r²SCAN on a learned potential's geometries predicts that one carbon atom introduced into the amorphous Ir₄₅Ta₅₅ structure (mean across supercells) (remark: a learned potential made the glass; too high, as those sites weren't relaxed in DFT) has a median energy of its other sites above the most stable of 2.45 eV. harmonic transition-state theory on optB88-vdW//rev-vdW-DF2 predicts that the surface reaction SiI₃CH₃_ads → SiI₂CH₃_ads + I_ads on C54-type TiSi₂(131) terminated by both Si and Ti atoms (axis convention a < b < c) (remark: the same calculation in rev-vdW-DF2 missed its lab check on barriers; an adsorbate has partly split; it probably has a faster way to split; further bonds break past the saddle) has a log10 of the forward rate constant in s⁻¹ (200 °C) of 12.3, a log10 of the forward rate constant in s⁻¹ (300 °C) of 12.3 and a log10 of the forward rate constant in s⁻¹ (400 °C) of 12.3. harmonic transition-state theory on RPBE//rev-vdW-DF2 gives dissociation of adsorbed Si₂Cl₆ into 2 SiCl₃* on Si-terminated CoSi₂(111) precovered with 1.8 PF₃ nm⁻² (surface cell area 1.12 nm²) (remark: a lower path, on which other bonds change too, may exist; only an estimate, as no saddle converged; may be too fast, as any rise to the separated fragments isn't counted; the reactant is unbound in this method, so this means little) a log10 of the forward rate constant in s⁻¹ (200 °C) of -22.5, a log10 of the forward rate constant in s⁻¹ (300 °C) of -16.5 and a log10 of the forward rate constant in s⁻¹ (400 °C) of -12.2. r²SCAN on HSE06 geometries predicts that Al on Zr's site next to C on O's site in monoclinic ZrO2 in P21/c (charge +2, spin 1/2, on the O site with 3 Zr at a mean 2.09 Å, about C1 symmetry, nucleus: O with 1 Al at 1.88 Å and 3 Zr at 2.19 to 2.30 Å, 2.72 Å from the atom with the most spin) (remark: the sign means little, as η is near 1) has a quadrupole coupling eQVzz/h of ¹⁷O of 0.79 MHz. RPBE//rev-vdW-DF2 predicts that H abstraction from one dmpd ligand, Ru(dmpd)2* → Ru(CH₃C(CH)CHC(CH₂)CH₃)(dmpd)* + H*, on NH-covered Ru(0001) (7.5 nm⁻²) (1.59 nm² cell, dmpd: 2,4-dimethylpentadienyl) (remark: the layer has a lower arrangement that the search missed; the reactant is unbound in this method, so this means little) has an activation barrier from the adsorbed reactant of 1.92 eV. DFT (r2SCAN) predicts that an H atom (neighbours Zn at 1.63 Å (which has 2 O), Zn at 1.69 Å (3 O); nearest O at 2.59 and 2.66 Å) at an O vacancy holding one H (charge 0; as H on metal; the missing O was bonded to 1 Ga and 3 Zn; nearest metals Zn at 1.6 Å, Ga at 1.8 Å, Zn at 2.2 Å, Zn at 2.7 Å and Zn at 3.5 Å) in amorphous In-Ga-Zn oxide (In:Ga:Zn = 1:3:6) (remark: not checked against measurements; a learned potential made the glass; this form is never the stable one in HSE06) has an isotropic ¹H hyperfine coupling of 161 MHz, a principal ¹H hyperfine value (smallest in size) of 158 MHz, a principal ¹H hyperfine value (middle in size) of 160 MHz and a principal ¹H hyperfine value (largest in size) of 165 MHz. RPBE//rev-vdW-DF2 gives the reaction SiH4* → SiH3* + H* on Si-terminated IrSi(011) (axes b < a < c) precovered with 4.4 PF3 per nm² (1.57 nm² cell) (remark: the saddle is mainly another motion than the bond's breaking; the reactant is unbound in this method, so this means little) an activation barrier from the adsorbed reactant of 0.59 eV. r²SCAN on HSE06 geometries gives a substitutional Tc impurity at the Ga site in beta-gallium oxide in C2/m, No. 12 (charge +1, spin 3/2, on the Ga site with 6 O at a mean 2.00 Å, about Cs symmetry, nucleus: Tc with 6 O at 1.97 to 2.05 Å, part of the defect and with the most spin) a net spin on the atom (in its Voronoi cell) of 2.366 electrons.